{"compound": "CdPd5", "space_group": "P2/m", "method": "HSEsol", "calculated band-gap energy [eV]": 0.0}
{"compound": "Sn5Ge4C3", "space_group": "Cm", "method": "PET-OMat-S (machine-learned potential)", "bulk modulus K [GPa]": 46}
{"compound": "Ba3OS2", "space_group": "P-3m1", "system": "uniaxial strain ε = +2.4% along [1-100]", "method": "HSE06", "V/N [Å³ per atom]": 29}
{"compound": "Sc4ZnCdO8", "space_group": "F-43m", "method": "LDA", "formation energy from the elements [eV per atom]": -3.2}
{"compound": "Cs2SCl6", "space_group": "Fm-3m", "method": "PET-OMAD-S (machine-learned potential)", "formation energy from the elements [eV per atom]": -1.1}
{"compound": "InTi2LuC", "space_group": "P4/mmm", "method": "SCAN", "DOS near EF (about ±0.2 eV) [states/eV per atom]": 0.719}
{"compound": "Ga2PSb", "space_group": "R3m", "system": "under biaxial strain of +1.2% in the (0001) plane", "method": "r²SCAN", "(0001) out-of-plane strain [%]": -0.518}
{"compound": "AuPtSr4", "space_group": "P-1", "method": "MACE-MPA-0 (machine-learned potential)", "Γ-point frequency of the computational cell's topmost phonon branch [cm^-1]": 119.5}
{"compound": "Cs2GeP2", "space_group": "Ibam", "method": "PET-MAD-S 1.6 (machine-learned potential)", "modulus of rigidity (Hill average) [GPa]": 8.26, "VRH-averaged elastic modulus E [GPa]": 21.80, "ν_VRH": 0.320, "speed of sound (longitudinal, polycrystalline) [km s⁻¹]": 2.835, "aggregate shear-wave velocity VS [km s⁻¹]": 1.460, "Debye temperature from elastic wave velocities [K]": 149.8}
{"compound": "Mg3HgS4", "space_group": "P-4m2", "method": "PBEsol", "hole effective mass (harmonic mean over directions) [m0]": 0.628, "modulus of rigidity (Hill average) [GPa]": 17.31, "VRH-averaged elastic modulus E [GPa]": 47.28, "single-crystal elastic constant C11 [GPa]": 89.33, "single-crystal elastic constant C12 [GPa]": 37.40}
{"compound": "Bi2Pt2Pd", "space_group": "R-3m", "system": "(0001) in-plane biaxial strain of +2%, no out-of-plane cell relaxation", "method": "r²SCAN", "DOS near EF (about ±0.2 eV) [states/eV per atom]": 0.419, "elastic strain energy [meV/atom]": 13.50, "average in-plane stress (tensile positive) [GPa]": 4.770}
{"compound": "BiGaCo2O6", "space_group": "R3", "method": "LDA", "remark": "not the ground state", "DOS near EF (about ±0.2 eV) [states/eV per atom]": 0.788, "spin polarization around the Fermi energy [%]": -36.74, "highest spin moment of any atom [μ_B]": 2.378}